Simulation summary

formula, space group, system, functional, remark, result
adsorbed Si atom on Rh/Si-terminated RhSi(010) (MnP type), -, "ideal, unreconstructed surface", r2SCAN + transition-state theory with r2SCAN vibrations, this method missed its lab check on pure metals' adatoms, "log10 D_defect (cm²/s) at 300 °C, ∥ [100] -11.8; log10 of the mass-transfer surface diffusivity δ_s·D_s in cm^3/s along [100] at 100 °C, stoichiometric composition -28.9; log10 of the mass-transfer surface diffusivity δ_s·D_s in cm^3/s along [100] at 300 °C, stoichiometric composition -22.4; log10 of the mass-transfer surface diffusivity δ_s·D_s in cm^3/s along [100] at 400 °C, stoichiometric composition -20.6"
W₅Si₃, "I4/mcm, No. 140", silicon vacancy, r2SCAN + transition-state theory with r2SCAN vibrations, this method missed its lab check on diffusion in compounds; a lower path may exist, log10 of the basal-plane defect diffusion coefficient in cm²/s at 300 °C -50.3